Calculated properties

Compound & Symmetry & Case & Theory & Remark & γ$_{surf}$ [J/m2] \\
\hline
PtPb2 & I4/mcm & (211) surface & GGA-PBEsol & - & 0.54 \\
CdAu$_4$Ge$_2$S$_7$ (1 0 0) surface & Cc & - & r2SCAN meta-GGA & - & 0.19 \\
CsDyCdTe$_3$ (0 1 0) surface & Cmcm & - & r²SCAN+rVV10 & may be polar & 0.63 \\
BaPb$_2$(SO$_4$)$_3$ (0 1 0) surface & P1 & - & r2SCAN meta-GGA & perhaps lowered by a distortion & 0.44 \\
BaSrLaBiO$_6$ (1 1 2) surface & P$\bar{1}$ & - & r2SCAN meta-GGA & - & 0.97 \\
Sn$_4$SbSe$_7$ (1 0 0) surface & Cm & - & RPBE & - & 0.02 \\
CaMg$_2$Pt (1 3 0) surface & Cmcm & - & r2SCAN meta-GGA & - & 0.82 \\
Hg3TeSe2 & Cc & (22-1) surface & r²SCAN+rVV10 & - & 0.33 \\
CoSb3 & Im-3 & (100) surface, no spin & r2SCAN meta-GGA & - & 0.89 \\
In$_5$Sn$_2$Bi$_5$ (1 1 0) surface & C2/m & - & r²SCAN+rVV10 & perhaps lowered by a distortion & 0.48 \\
CaAg$_{16}$Mg$_7$Ge$_8$O$_{32}$ (1 1 2) surface & I$\bar{4}$ & - & r2SCAN meta-GGA & - & 0.86 \\
TiTa$_2$O$_6$ (0 0 1) surface & P$\bar{1}$ & - & r2SCAN meta-GGA & - & 1.29 \\
KTiIO$_6$ (11$\bar{2}$2) surface & P312 & - & r2SCAN meta-GGA & - & 0.56 \\
LiGe$_3$SbTe$_5$ (0001) surface & R3m & - & r2SCAN meta-GGA & may be polar & 0.36 \\
Sc2ZrN2 & Immm & (011) surface & r2SCAN meta-GGA & - & 1.65 \\
Sr$_3$ZnNb$_2$O$_9$ (10$\bar{1}$0) surface & P$\bar{3}$m1 & - & r2SCAN meta-GGA & - & 1.02 \\
Ag$_{16}$CdZn$_7$Si$_8$Se$_{32}$ (2 1 1) surface & I$\bar{4}$ & - & r2SCAN meta-GGA & - & 0.40 \\
La3CuGeSe7 & P63 & (0001) surface & r2SCAN meta-GGA & may be polar & 0.61 \\
NaCaAs (1 0 1) surface & P4/nmm & - & r²SCAN+rVV10 & - & 0.43 \\
ErZr2Fe9 & R-3m & (10-17) surface & r2SCAN meta-GGA & - & 2.30 \\
Ag$_2$HgSiSe$_3$S (2 3 0) surface & Pmn2$_1$ & - & r²SCAN+rVV10 & perhaps lowered by a distortion & 0.34 \\
GdCdIn$_2$ (1 1 0) surface & Cmcm & - & r2SCAN meta-GGA & - & 0.75 \\
K$_4$Au$_7$Ge$_2$ (0001) surface & R$\bar{3}$m & - & r2SCAN meta-GGA & - & 0.33 \\
MgCu2 & Fd-3m & (111) surface & r2SCAN meta-GGA & - & 1.42 \\
Sc6Ni2Ge & Immm & (110) surface, no spin & r2SCAN meta-GGA & - & 1.30 \\
InHf$_4$N$_3$ (0001) surface & P6$_3$/mmc & - & r2SCAN meta-GGA & - & 1.87 \\
In$_5$P$_3$Te$_3$ (0 1 0) surface & Pc & - & r²SCAN+rVV10 & - & 0.41 \\
Hf3C2O & C2/m & (001) surface & r2SCAN meta-GGA & - & 2.02 \\
RhAsTe (2 0 1) surface & P2$_1$3 & - & r²SCAN+rVV10 & - & 1.42 \\
LiLaBi$_2$ (1 1 2) surface & P4/nmm & - & r2SCAN meta-GGA & - & 0.67 \\
Pb$_3$SnTe$_4$ (01$\bar{1}$5) surface & R$\bar{3}$m & - & r²SCAN+rVV10 & - & 0.38 \\
Fe$_3$GaSn$_2$ (0001) surface & P6/mmm & - & r2SCAN meta-GGA & - & 1.19 \\